crystal	space group	case	functional	remark	result
orthorhombic LaRh₆In₅	Cmmm, no. 65	-	MACE-MPA-0 (machine-learned potential)	without LO-TO splitting	ω_max(Γ) 180 cm^-1
tetragonal Na₂RaSnSe₄	I4̄2m, no. 121	-	MS-PBEl	-	enthalpy of formation -1.16 eV atom⁻¹
tetragonal Zr₂Pd₉Ge	P4/mmm, no. 123	titanium incorporated on the zirconium sublattice, 1-in-4 replacement	AM05	doubtful: it includes the strain energy of another functional's geometry	energy of substitution 0.75 eV
Ba3MgFe2O9	P-3m1	Co substituting for Fe, 1 in 6	GGA-PBEsol	-	theoretical energy gap between occupied and unoccupied states 0.000 eV
tetragonal La₅Ag₄Al	P4/mmm, no. 123	-	PET-OMat-S (machine-learned potential)	-	volume per atom 28.0 Å³ per atom
monoclinic Mg₂AuGa₂	C2/m, no. 12	-	GGA-PBEsol	-	density of states within about 0.4 eV of the Fermi energy 0.299 states/eV per atom
cubic Cr₃As	Pm3̄n, no. 223	neutral hydrogen interstitial defect, 32 atoms per supercell	OFR2	-	density of states within about 0.4 eV of the Fermi energy 0.880 states/eV per atom
BeP2	C2/c	-	r2SCAN meta-GGA	-	theoretical widest DOS gap near the Fermi level E_F 1.008 eV; theoretical energy gap between occupied and unoccupied states 1.008 eV